First-principles data

With HSE, we obtain for a neutral V_{Fe} center (next to 4 B, 10 Fe and 1 Mn) in CoFe₆MnB₄ (No. 35) (calculated in a cell of 36 atoms) an electronic density of states near the Fermi level (within about 0.4 eV) of 0.255 states/eV per atom, a DOS spin polarization near E_F of -15.69 %, a total spin moment per cell of 57.41 μ_B and a largest on-site spin moment of 3.439 μ_B.
With r²SCAN, we obtain for Zr₂ScAs (No. 63) an electronic density of states near the Fermi level (within about 0.4 eV) of 0.813 states/eV per atom.
Calculations on Sn₄GaAu₅ (No. 1) with r²SCAN+rVV10 yield an electronic density of states near the Fermi level (within about 0.4 eV) of 0.383 states/eV per atom.
Calculations on Al substituting for Ge (site 3 of 3) in SnGe3 (R-3m) (16.7% Al) with r²SCAN yield an electronic density of states near the Fermi level (within about 0.4 eV) of 0.199 states/eV per atom.
With HSE12s, we obtain for an As_{Se} center (site 1 of 4) in HfSeTe (No. 156) (1 in every 16 substituted) an electronic density of states near the Fermi level (within about 0.4 eV) of 0.142 states/eV per atom.
With HSE06+D3(BJ), we obtain for Bi substituting for Sn in SnTiNb2S8 (C2) (1 in 4) (remark: doubtful: the cells may differ in a second way, such as a distortion that only some of them made, so their differences needn't come from the stated change) an electronic density of states near the Fermi level (within about 0.4 eV) of 0.230 states/eV per atom.
Calculations on Cu₅Ag₄ (No. 156) with HSE yield an electronic density of states near the Fermi level (within about 0.4 eV) of 0.236 states/eV per atom.
With BEEF-vdW, we obtain for a neutral Se_{Te} center in In₅Te₂SeS₂ (No. 12) (calculated in a cell of 30 atoms) an electronic density of states near the Fermi level (within about 0.4 eV) of 0.388 states/eV per atom.